Calculated properties

When the initial uptake of tetraisopropoxohafnium with no inhibitor on bare TiN(100) versus amorphous SiO2 with 4.1 OH per nm² (precursor at 10 Pa) is calculated with transition-state theory on rev-vdW-DF2//r2SCAN+rVV10 (no better than guessing on published processes) (remark: this method missed its lab check on sticking probabilities; first steps on ideal surfaces, not a film's selectivity; one patch of a glass that a learned potential made; the slab has a lower form; this approach missed its lab check on selectivity; uptake on TiN(100) may be too high), the log10 of the uptake rate on TiN(100) over that on SiO2 (150 °C) is 0.0, the log10 of the uptake rate on TiN(100) over that on SiO2 (250 °C) is 0.0 and the log10 of the uptake rate on TiN(100) over that on SiO2 (350 °C) is 0.2.